Calculations on Zr4FeAg(101) [P4/mcc, no. 124] (slab thickness = 8.4 Å) with r²SCAN yield a density of states within about 0.2 eV of the Fermi level of 1.028 states/eV per atom.